Calculated properties

- tetragonal magnesium boronitride (space group P4/mmm), pressurized to 4 GPa: GGA-PBEsol lowest optical phonon at the zone centre (negative if imaginary) 144.1 cm⁻¹, mean lattice thermal conductivity at 300 K 21.03 W/(m K), lattice thermal conductivity across the c axis at 300 K 24.59 W/(m K), lattice thermal conductivity along the c axis at 300 K 13.92 W/(m K), mean lattice thermal conductivity at 300 K with a single isotope of each element 21.81 W/(m K)